Calculated properties

glassy SiO2, one Xe atom
functional: r2SCAN on r2SCAN+rVV10 geometries
remark: not checked against measurements; a learned potential made the glass
median over 5 cells of the minimum solution energy (relative to the free gas, negative if bound): 0.06 eV

a-Si:H (10% H, H12Si108 cell), one NH3 molecule
functional: rev-vdW-DF2 on r2SCAN+rVV10 geometries
remark: not checked against measurements; a learned potential made the glass; in some cells counted from a lower form of the glass
median over 5 cells of the minimum solution energy (relative to the free gas, negative if bound): -1.02 eV

organosilicate glass (SiCOH) with 25% of the bridging O atoms replaced by CH2 (Si32C16O48H32 supercell), one H2O molecule
functional: r2SCAN+rVV10
remark: not checked against measurements; the glass is a bond-switching model
median over 5 cells of the minimum solution energy (relative to the free gas, negative if bound): -0.57 eV
solution energy E_sol including ZPE at the lowest-energy site (vs. the free gas, negative = bound, median of 5 cells): -0.48 eV

fluorosilicate glass (SiOF) with 7% F (modelled as Si36F8O68), one Cl2 molecule
functional: rev-vdW-DF2 on r2SCAN+rVV10 geometries
remark: not checked against measurements; the glass is a bond-switching model
median over 5 cells of the minimum solution energy (relative to the free gas, negative if bound): -0.44 eV

amorphous SiBCN containing 8 atomic percent hydrogen (modeled as Si28B24N54C8H10), one He atom
functional: PBE0-D3(BJ) on r2SCAN+rVV10 geometries
remark: not checked against measurements; the glass is a bond-switching model
median over 5 cells of the minimum solution energy (relative to the free gas, negative if bound): -0.05 eV

amorphous sp²-bonded BN, one HF molecule
functional: PBE0-D3(BJ) on r2SCAN+rVV10 geometries
remark: not checked against measurements; the glass is a bond-switching model; for the intact gas, which may also react with the glass
median over 5 cells of the minimum solution energy (relative to the free gas, negative if bound): -0.53 eV

Si-rich a-SiN:H with 13 at.% H (Si52N56H16 model), one H2O molecule
functional: PBE0-D3(BJ) on r2SCAN+rVV10 geometries
remark: not checked against measurements; the glass is a bond-switching model; for the intact gas, which may also react with the glass
median over 5 cells of the minimum solution energy (relative to the free gas, negative if bound): -0.56 eV

amorphous SiOC (9 at.% C, no H, modeled as Si42C10O64), one He atom
functional: rev-vdW-DF2 on r2SCAN+rVV10 geometries
remark: not checked against measurements; the glass is a bond-switching model
median over 5 cells of the minimum solution energy (relative to the free gas, negative if bound): -0.05 eV

amorphous SiO2 with one OH group per six Si atoms (Si36O75H6 model), one CO molecule
functional: r2SCAN on r2SCAN+rVV10 geometries
remark: not checked against measurements; the glass is a bond-switching model
median over 5 cells of the minimum solution energy (relative to the free gas, negative if bound): -0.11 eV

amorphous AlN, one Ar atom
functional: rev-vdW-DF2 on r2SCAN+rVV10 geometries
remark: not checked against measurements; a learned potential made the glass; in some cells counted from a lower form of the glass
median over 5 cells of the minimum solution energy (relative to the free gas, negative if bound): 2.76 eV

a-C:H with 36 at.% H (modeled as C96H54), one Cl2 molecule
functional: r2SCAN+rVV10
remark: not checked against measurements; the glass is a bond-switching model; for the intact gas, which may also react with the glass
median over 5 cells of the minimum solution energy (relative to the free gas, negative if bound): 1.57 eV
solution energy E_sol including ZPE at the lowest-energy site (vs. the free gas, negative = bound, median of 5 cells): 1.62 eV

amorphous Si4O5N2, one N2 molecule
functional: PBE0-D3(BJ) on r2SCAN+rVV10 geometries
remark: not checked against measurements; a learned potential made the glass
median over 5 cells of the minimum solution energy (relative to the free gas, negative if bound): -0.07 eV

glassy Al3O3N, one He atom
functional: rev-vdW-DF2 on r2SCAN+rVV10 geometries
remark: not checked against measurements; a learned potential made the glass
median over 5 cells of the minimum solution energy (relative to the free gas, negative if bound): 0.40 eV

borophosphosilicate glass with three B and two P to 14 Si (modelled as Si28B6P4O75), one H2 molecule
functional: r2SCAN+rVV10
remark: not checked against measurements; the glass is a bond-switching model
median over 5 cells of the minimum solution energy (relative to the free gas, negative if bound): -0.13 eV
solution energy E_sol including ZPE at the lowest-energy site (vs. the free gas, negative = bound, median of 5 cells): -0.07 eV

organosilicate glass (SiCOH) with one methyl group to three Si (modelled as Si30C10O55H30), one H2 molecule
functional: rev-vdW-DF2 on r2SCAN+rVV10 geometries
remark: not checked against measurements; the glass is a bond-switching model
median over 5 cells of the minimum solution energy (relative to the free gas, negative if bound): -0.12 eV

glassy HfSiO4, one H2 molecule
functional: rev-vdW-DF2 on r2SCAN+rVV10 geometries
remark: not checked against measurements; a learned potential made the glass
median over 5 cells of the minimum solution energy (relative to the free gas, negative if bound): -0.17 eV